DFT results

beta-Si3N4 [P63/m], Ge on Si's site, net spin 0 μB at charge 0 and 1 μB at charge -1 | DFT-HSE06 (remark: one charge is never the lowest (negative U)) | (0/-) defect level above the top of the valence band: 5.64 eV | (0/-) defect level below the bottom of the conduction band: 0.12 eV